Compound & Space group & Functional & Result \\
\hline
Zr7B8N3 & #164 & DFT (r2SCAN) & calculated density 6.49 g/cc; signed distance to the hull of all other phases (positive above) 25 meV/atom; E_coh per atom 7.10 eV/atom; total density of states (TDOS) at E_F 0.17 per eV per atom \\
GeMoO4 & #9 & DFT (r2SCAN) & calculated density 6.32 g/cc; signed distance to the hull of all other phases (positive above) 21 meV/atom; E_coh per atom 5.42 eV/atom \\
GeMo2O7 & P21/c & r²SCAN+rVV10 & calculated density 5.86 g/cc; signed distance to the hull of all other phases (positive above) 40 meV/atom; E_coh per atom 5.62 eV/atom; total density of states (TDOS) at E_F 0.23 per eV per atom \\
K2Ge2Te3 & #198 & r²SCAN+rVV10 & calculated density 4.18 g/cc; signed distance to the hull of all other phases (positive above) 98 meV/atom; E_coh per atom 3.04 eV/atom \\
K3NaAg4N4O12F4 & #6 & DFT (r2SCAN) & calculated density 3.65 g/cc; E_coh per atom 3.61 eV/atom \\
Fe14O19(OH)4·H2O & #5 & r²SCAN+U+rVV10 & calculated density 4.85 g/cc \\
PdMn3 & #194 & DFT (r2SCAN) & calculated density 7.68 g/cc; signed distance to the hull of all other phases (positive above) 19 meV/atom; E_coh per atom 3.70 eV/atom; total density of states (TDOS) at E_F 0.52 per eV per atom \\
Cu3ZnTe4 & P3m1 & r²SCAN+rVV10 & calculated density 6.28 g/cc; signed distance to the hull of all other phases (positive above) 35 meV/atom; E_coh per atom 3.16 eV/atom; total density of states (TDOS) at E_F 0.23 per eV per atom \\